Simulation summary

Formula & Case & Method & Remark & Hafnium 4f7/2 ionisation energy referred to the adsorbate-free surface's vacuum level after calibration against a single measured line [eV] \\
\hline
hydroxylated monoclinic HfO2(-111), with 2.3 terminal OH and 2.3 bridging OH per nm² & surface Hf atom (bonded to 7 O; 1.5 Å below the adsorbate-free surface's top heavy atom) beside intact adsorbed SF6, coverage 0.76 per nm² & HSE06 ΔSCF on r²SCAN+rVV10 geometries & its lab check passed, but had no case like this; its calibration, in a metal, may not carry over; less sure for a transition metal in a compound & 21.65 \\
α-SiO$_{2}$(0001) (quartz) with 9.7 geminal Si–OH groups per nm² & Hf atom (bonded to 4 Cl, and to 2 O of the surface) of intact adsorbed HfCl4, coverage 0.70 per nm² & r²SCAN ΔSCF on r²SCAN+rVV10 geometries & its lab check passed, but had no case like this; its calibration, in a metal, may not carry over; less sure for a transition metal in a compound & 22.90 \\